Ti2C (space group Fd-3m, #227), +0.5% biaxial strain in the (001) plane / GFN1-xTB (tight binding) / total energy per atom referenced to zero strain 0.767 meV per atom / mean biaxial stress (tension positive) 1.461 GPa
Si5Ge3 (space group P-43m, #215), -2.4% biaxial strain in the (111) plane / GGA-PBE / total energy per atom referenced to zero strain 15.40 meV per atom / mean biaxial stress (tension positive) -4.971 GPa
NbVN2 (space group Pmma, #51), +1% biaxial strain in the (010) plane / MACE-MPA-0 (machine-learned potential) / total energy per atom referenced to zero strain 2.940 meV per atom / mean biaxial stress (tension positive) 4.760 GPa
WSe2, sheet, +4% biaxial strain in its plane / Stillinger-Weber (force field) / total energy per atom referenced to zero strain 44.78 meV per atom / mean normal membrane stress (tension positive) 5.306 N/m